{"formula": "OH-covered bixbyite Y2O3(111), bridging OH site density 3.1 per nm²", "case": "reaction O-H* + Ti(NMe2)4 → O-Ti(NMe2)3* + HNMe2 (first ligand exchange), 1.94 nm² surface cell", "xc": "RPBE//r²SCAN+rVV10", "remark": "not checked against measurements", "reaction energy (from the separated reactants to the separated products) [eV]": -0.14, "reaction energy (from the separated reactants to the adsorbed products, before desorption) [eV]": 0.05, "desorption energy of the gaseous product [eV]": -0.19}
{"formula": "gaseous Si(nPr)F2", "case": "name: difluoro(propyl)silicon", "xc": "binary-encounter-Bethe (BEB) theory on G0W0 levels//ωB97X-D3(BJ)", "remark": "not checked against measurements", "electron-impact ionization rate coefficient (Maxwellian electrons, kT = 2 eV) [m³/s]": 2.2e-16, "electron-impact ionization rate coefficient (Maxwellian electrons, kT = 3 eV) [m³/s]": 1.9e-15, "electron-impact ionization rate coefficient (Maxwellian electrons, kT = 5 eV) [m³/s]": 1.4e-14, "electron-impact ionization rate coefficient (Maxwellian electrons, kT = 10 eV) [m³/s]": 8e-14}
{"formula": "carbon at the Σ19 (331)[1-10] symmetric tilt grain boundary in fcc copper", "case": "interstitial dopant, areal concentration 3.59×10¹⁸ m⁻²", "xc": "DFT (r2SCAN)", "shortest C-Cu distance [Å]": 2.05, "shortest C-C distance [Å]": 2.53, "Bader charge of the C solute [e]": -0.90, "expansion normal to the boundary, relative to the clean one [Å]": 0.13}
{"formula": "N_O in the TiN(001)/m-HfO2(010)/TiN(001) stack with 7.5 excess O per nm²", "case": "N = 9.4×10¹³ cm⁻², m-HfO2 site coordinated to 3 Hf, 4.5 Å from the electrode's outermost plane at interface 1", "xc": "DFT (r2SCAN)", "remark": "one site in one model; not checked against measurements", "formation energy at the electrode's Fermi level (against N2 molecules and O2 molecules) [eV]": 4.23}
{"formula": "amorphous HfO2 with 6.7 OH per nm²", "case": "C atom (bonded to 3 H and Si; one of 3 alike) of intact adsorbed SiMe3F, coverage 0.84 per nm²", "xc": "HSE06 ΔSCF on r²SCAN+rVV10 geometries", "remark": "its lab check passed, but had no case like this; one small patch, and a learned potential made the glass", "core-level C 1s binding energy (from the vacuum level of the adsorbate-free surface, calibrated to one measured line) [eV]": 289.35}
{"formula": "bixbyite indium sesquioxide", "case": "(O_i + W_In) complex, charge +1, C1 symmetry, local vibrational mode: the highest of 5, mainly a stretch of W-O", "xc": "RPBE at r²SCAN's lattice", "remark": "its lab check passed, but had no case like this", "harmonic wavenumber [cm-1]": 836}
{"formula": "aqueous [Cu(C5H7O2)2]⁻", "case": "distorted trigonal planar, singlet, ligand bound by 1 C and 2 carbonyl O; ligand, in any protonation state: acetylacetonate", "xc": "ωB97M-V/SMD//B3LYP-D4 with no outer waters", "intrinsic atomic orbital charge on Cu [e]": 0.79, "mean intrinsic atomic orbital charge per acetylacetonate ligand [e]": -0.89}
{"formula": "a single Ag adatom on monolayer 1T-HfS2", "xc": "transition-state theory on PBEsol with r²SCAN+rVV10's prefactor", "remark": "the same calculation in r2SCAN+rVV10 missed its lab check on barriers", "rate per path of hopping in the easiest direction (25 °C) [s⁻¹]": 5.9e+08, "rate per path of hopping in the easiest direction (100 °C) [s⁻¹]": 2.8e+09, "rate per path of hopping in the easiest direction (250 °C) [s⁻¹]": 1.7e+10, "rate per path of hopping in the easiest direction (400 °C) [s⁻¹]": 4.5e+10}